First-principles data

Compound & Symmetry & Case & Functional & Result \\
\hline
Ni2PtPdTe8 & C2/m, No. 12 & - & PBEsol+DMFT & calculated band gap 0.00 eV \\
RbCsTe & F-43m, No. 216 & - & PET-OMAD-S (machine-learned potential) & elastic-constant Debye temperature TD 100.2 K \\
AlB2As3 & P3m1 & - & DFT-PBEsol & minimum optical phonon frequency ω_min at the Γ point (imaginary modes negative) 72.87 cm^-1; mean phonon thermal conductivity κph at a temperature of 300 K 66.93 W/m-K; lattice contribution to the thermal conductivity normal to the c axis at room temperature 81.22 W/m-K; κph ∥ c at room temperature 38.36 W/m-K; average κL at room temperature (isotopically pure) 67.97 W/m-K \\
Cu2AgPt & P4mm, No. 99 & - & HSE12s+SOC & D(E) averaged from about 0.2 eV below to about 0.2 eV above EF 0.249 states/eV per atom; mean carrier speed at the Fermi energy 10.38 10⁵ m/s \\
Y2Zn2Te & P-6m2 & - & DFT-PBEsol & ρλ along the c-axis 38.38 10⁻¹⁶ Ω m²; polycrystalline Poisson's ratio ν (Hill average) 0.275; polycrystalline longitudinal sound velocity 4.402 km s⁻¹; speed of sound (shear waves, polycrystal) 2.453 km s⁻¹; elastic-constant Debye temperature TD 284.1 K \\
Nb2CSb & P63/mmc, No. 194 & with the lattice vectors of Hf2CSb & DFT-r2SCAN & D(E) averaged from about 0.2 eV below to about 0.2 eV above EF 0.688 states/eV per atom \\
Cs2GeCl5I & I4mm & -0.75% biaxial strain in the (110) plane & DFT-r2SCAN & (110) out-of-plane strain 0.639 % \\
In4PAsSb2 & Pmm2, No. 25 & - & PET-OMat-S (machine-learned potential) & atomic volume 32.1 Å³/atom \\